Computed values

HSE run on BiPtRhIrO₆ (C2, monoclinic) finished: calculated band gap = 1.48 eV
r2SCAN+U run on BiFe₂SbO₆ (Cmc2₁, orthorhombic) finished: largest altermagnetic splitting = 0.18 eV, mean altermagnetic splitting = 0.047 eV, lead of the best altermagnetic order over the best other = 1.7 meV per magnetic atom
r2SCAN+U run on ZnCr₂(PO₄)₂ (C2/c, monoclinic) finished: formation energy = -2.21 eV/atom
r²SCAN run on V₂AuGe (P4/mmm, tetragonal) finished: formation energy = -0.18 eV/atom